Calculated properties

Ti-doped Si (Fd-3m, 3.12 at.% substitutional Ti, 1.5×10²¹ cm⁻³), non-SOC calculation, ordered array of neutral impurities, host at its undoped r2SCAN lattice constants by HSE06 on r2SCAN geometries (remark: not checked against measurements) => free-carrier-to-dopant ratio n_free/N_dop (carriers in host bands) 0.00, calculated energy gap of the pure host crystal 1.142 eV
InAs (F-43m) at a substitutional Ti doping level of 5.6×10²⁰ cm⁻³ (In-site dopant fraction x = 3.12%), q = 0 dopants in a periodic supercell, undoped-host r2SCAN+rVV10 lattice parameters, -42m site symmetry, scalar-relativistic by r²SCAN (remark: not checked against measurements; another form is close in energy, and other methods may prefer it; one dopant per cell can't show mixed charge states) => free-carrier-to-dopant ratio n_free/N_dop (carriers in host bands) 0.00
In2O3 (Ia-3) with Se on 1.04% of the O sites (4.8×10²⁰ cm⁻³), periodic array of neutral dopants, at the undoped r2SCAN lattice, no spin-orbit coupling by r²SCAN (remark: not checked against measurements) => free-carrier-to-dopant ratio n_free/N_dop (carriers in host bands) 0.00
GaAs (F-43m) at a substitutional Hf doping level of 6.9×10²⁰ cm⁻³ (Ga-site dopant fraction x = 3.12%), non-SOC calculation, ordered array of neutral impurities, host at its undoped r2SCAN lattice constants by TASK on r2SCAN geometries (remark: not checked against measurements; one dopant per cell can't show mixed charge states) => free-carrier-to-dopant ratio n_free/N_dop (carriers in host bands) 0.00
4H polytype of SiC (P6₃mc) in which titanium occupies 1.56% of the silicon sites (7.6×10²⁰ dopants per cm³), neutral dopant in a periodic supercell, quasi-cubic site with 4 C neighbors, undoped r2SCAN lattice parameters, 3m site symmetry, without SOC by LAK on r2SCAN geometries (remark: not checked against measurements; another form is close in energy, and other methods may prefer it) => free-carrier-to-dopant ratio n_free/N_dop (carriers in host bands) 0.00
cubic BN (F-43m) with a 3.12% Ge fraction on the N sublattice (2.7×10²¹ cm⁻³), neutral dopant in a 3m configuration, repeated periodically, cell clamped at the dopant-free r2SCAN lattice, SO coupling ignored by HSE06 on r2SCAN geometries (remark: not checked against measurements; another form is close in energy, and other methods may prefer it; one dopant per cell can't show mixed charge states) => free-carrier-to-dopant ratio n_free/N_dop (carriers in host bands) 0.00
GaAs (F-43m) at a substitutional Tl doping level of 6.9×10²⁰ cm⁻³ (Ga-site dopant fraction x = 3.12%), non-SOC calculation, ordered array of neutral impurities, host at its undoped r2SCAN lattice constants by r²SCAN (remark: not checked against measurements) => free-carrier-to-dopant ratio n_free/N_dop (carriers in host bands) 0.00
Ge-doped AlSb (F-43m, 6.25% of Al sites substituted, 1.1×10²¹ cm⁻³), ordered neutral dopants, r2SCAN+rVV10 lattice parameters of the pristine host, spin-orbit coupling neglected by LAK on r2SCAN geometries (remark: not checked against measurements; one dopant per cell can't show mixed charge states) => free-carrier-to-dopant ratio n_free/N_dop (carriers in host bands) 0.00